Simulation summary

| Compound | Space group | Theory | Result |
|---|---|---|---|
| tetragonal Ba₂Mg₃GaSn₄ | P4̄m2 | DFT (r2SCAN) | magnitude of the Ga quadrupole coupling constant 12.7 MHz; highest-frequency Ga NQR line 6.36 MHz |
| rhombohedral BaBiF₆ | R3̄m | DFT (r2SCAN) | magnitude of the Bi quadrupole coupling constant 158 MHz; highest-frequency Bi NQR line 26.3 MHz; V_zz at the F nucleus 11.2 ×10²¹ V/m²; asymmetry parameter η of the F EFG tensor 0.32 |
| rhombohedral ScMg₈Pd₆ | R3̄ | DFT (r2SCAN) | magnitude of the Pd quadrupole coupling constant 90.6 MHz; highest-frequency Pd NQR line 27.2 MHz |
| CsK2At3 | P-3m1 | r²SCAN+rVV10 | magnitude of the K quadrupole coupling constant 0.317 MHz; highest-frequency K NQR line 0.159 MHz |
| tetragonal Ni₉AlAs₂ | P4/mmm | DFT (r2SCAN) | magnitude of the As quadrupole coupling constant 8.90 MHz; highest-frequency As NQR line 4.45 MHz |
| monoclinic In₂NpBr₄F₂ | C2/m | r²SCAN+rVV10 | magnitude of the Br quadrupole coupling constant 95.7 MHz; highest-frequency Br NQR line 51.1 MHz; V_zz at the F nucleus 5.10 ×10²¹ V/m²; asymmetry parameter η of the F EFG tensor 0.14 |
| rhombohedral BaSrZnGa | R3m | r²SCAN+rVV10 | magnitude of the Sr quadrupole coupling constant 13.4 MHz; highest-frequency Sr NQR line 2.23 MHz; V_zz at the Zn nucleus 8.40 ×10²¹ V/m²; asymmetry parameter η of the Zn EFG tensor 0.00; magnitude of the Zn quadrupole coupling constant 24.8 MHz; highest-frequency Zn NQR line 7.44 MHz |
| trigonal Y₃Sb₂As | P3̄m1 | r²SCAN+rVV10 | magnitude of the As quadrupole coupling constant 8.96 MHz; highest-frequency As NQR line 4.48 MHz |
| monoclinic LiInAlBr₅ | C2/c | r²SCAN+rVV10 | magnitude of the In quadrupole coupling constant 160 MHz; highest-frequency In NQR line 26.4 MHz; V_zz at the Al nucleus -0.78 ×10²¹ V/m²; asymmetry parameter η of the Al EFG tensor 0.41; magnitude of the Al quadrupole coupling constant 2.77 MHz; highest-frequency Al NQR line 0.806 MHz |
| Ti4ZnAlO2 | P-6m2 | DFT (r2SCAN) | magnitude of the Al quadrupole coupling constant 13.3 MHz; highest-frequency Al NQR line 3.99 MHz; V_zz at the O nucleus -0.50 ×10²¹ V/m²; asymmetry parameter η of the O EFG tensor 0.00; magnitude of the O quadrupole coupling constant 0.308 MHz; highest-frequency O NQR line 0.092 MHz |
| denningite-type CuMnTe₄O₁₀ | - | r²SCAN+U | magnitude of the Mn quadrupole coupling constant 27.3 MHz; highest-frequency Mn NQR line 8.05 MHz; V_zz at the Te nucleus -49.2 ×10²¹ V/m²; asymmetry parameter η of the Te EFG tensor 0.43 |
| orthorhombic V₆MoGe | Cmmm | DFT (r2SCAN) | magnitude of the Ge quadrupole coupling constant 13.8 MHz; highest-frequency Ge NQR line 2.26 MHz |
| tetragonal CaMgMo₂O₈ | I4̄m2 | DFT (r2SCAN) | magnitude of the Mg quadrupole coupling constant 7.03 MHz; highest-frequency Mg NQR line 2.11 MHz |
| LaSbO | I4/mmm | DFT (r2SCAN) | magnitude of the Sb quadrupole coupling constant 552 MHz; highest-frequency Sb NQR line 165 MHz; V_zz at the O nucleus 0.06 ×10²¹ V/m²; asymmetry parameter η of the O EFG tensor 0.00; magnitude of the O quadrupole coupling constant 0.037 MHz; highest-frequency O NQR line 0.011 MHz |
| orthorhombic Li₂Ge₂O₅ | Ccc2 | DFT (r2SCAN) | magnitude of the Ge quadrupole coupling constant 44.7 MHz; highest-frequency Ge NQR line 7.37 MHz |
| monoclinic MgTiO(BO₃) | P2₁/c | r²SCAN+U | magnitude of the Ti quadrupole coupling constant 31.1 MHz; highest-frequency Ti NQR line 6.59 MHz; V_zz at the B nucleus 2.84 ×10²¹ V/m²; asymmetry parameter η of the B EFG tensor 0.32; magnitude of the B quadrupole coupling constant 2.79 MHz; highest-frequency B NQR line 1.42 MHz |
| monoclinic InAlSnF₆ | Cm | r²SCAN+rVV10 | magnitude of the Al quadrupole coupling constant 1.66 MHz; highest-frequency Al NQR line 0.476 MHz; V_zz at the Sn nucleus -14.7 ×10²¹ V/m²; asymmetry parameter η of the Sn EFG tensor 0.03 |
| monoclinic CsMgCl₃·6H₂O | C2/c | DFT (r2SCAN) | magnitude of the Mg quadrupole coupling constant 1.65 MHz; highest-frequency Mg NQR line 0.451 MHz |
| rhombohedral BaLa₂Ni₉ | R3̄m | DFT (r2SCAN) | magnitude of the La quadrupole coupling constant 7.22 MHz; highest-frequency La NQR line 1.55 MHz |
| RbPrNb2O7 | Imma | DFT (r2SCAN) | magnitude of the Nb quadrupole coupling constant 31.3 MHz; highest-frequency Nb NQR line 5.10 MHz |
| trigonal Ba₃Cr₂NbO₉ | P3̄m1 | r²SCAN+U | magnitude of the Nb quadrupole coupling constant 12.0 MHz; highest-frequency Nb NQR line 2.01 MHz |
| tetragonal LaCu₂Si₂ | I4/mmm | DFT (r2SCAN) | magnitude of the Cu quadrupole coupling constant 7.83 MHz; highest-frequency Cu NQR line 3.92 MHz; V_zz at the Si nucleus 2.12 ×10²¹ V/m²; asymmetry parameter η of the Si EFG tensor 0.00 |
| tetragonal LaAu₃Zn₄ | P4/mmm | DFT (r2SCAN) | magnitude of the Zn quadrupole coupling constant 5.30 MHz; highest-frequency Zn NQR line 1.40 MHz |
| orthorhombic Ca₂Pd₂Sn | Fdd2 | DFT (r2SCAN) | magnitude of the Pd quadrupole coupling constant 184 MHz; highest-frequency Pd NQR line 50.8 MHz; V_zz at the Sn nucleus 2.73 ×10²¹ V/m²; asymmetry parameter η of the Sn EFG tensor 0.85 |